Q: What does r²SCAN give for a nitrogen–vacancy defect pair (NSe–VSe) in zinc(II) selenide (charge -1, atom: Se with 4 Zn at 2.44 to 2.55 Å, 3.9 Å from the defect)?
A: The net Bader charge on Se in the ground state is -0.82 e and the change in Se Bader charge relative to the perfect crystal is -0.01 e.